Calculated properties

Ge2S3Se (Pm), +2% biaxial strain in the (100) plane, other dimensions held by rVV10 -> lowest Γ-point phonon frequency excluding acoustic modes (imaginary reported as negative) 82.27 cm⁻¹
TiSi2C3 (P3m1), -3% strain along the [0001] axis, no transverse cell relaxation by HSE06 -> theoretical min. direct gap 2.172 eV